Computed values

In the lab, B2O3 (amorphous) shows an optical gap of 7.2 eV (UV absorption edge).
Task: estimate the HSE06 result for B2O3 (P1).
Answer: computed band gap 8.31 eV

Task: estimate the r2SCAN result for Sn3LaSi3 (P4/nmm).
Answer: formation energy -0.07 eV per atom

Measurements on VP (P63/mmc) find a density of 4.993 g/cm³ (X-ray).
Q: What does r2SCAN give for VP (I41md)?
A: The density is 5.16 g/cm³, the energy above competing phases is 28 meV/atom, the cohesive energy is 4.92 eV/atom and the states at Fermi level is 0.13 per eV per atom.

Task: estimate the r²SCAN+rVV10 result for PdH2S4O14 (P21/c).
Answer: shear modulus 14 GPa and Young's modulus 35 GPa

Task: estimate the r²SCAN+rVV10 result for BiIn5Se (C2/m).
Answer: density 7.09 g/cm³, energy above competing phases 50 meV/atom, cohesive energy 2.79 eV/atom and states at Fermi level 0.32 per eV per atom

Task: estimate the r2SCAN result for the (110) surface of V2SiS4 (Fd-3m).
Answer: surface energy 0.86 J/m²

Q: What does r²SCAN+rVV10 give for Mo3YLiO8 (P3m1)?
A: The net magnetic moment is 0.00 μB per atom.

Task: estimate the r2SCAN result for Al5Os8Re2Ta5 (I4/m).
Answer: shear modulus 145 GPa and Young's modulus 372 GPa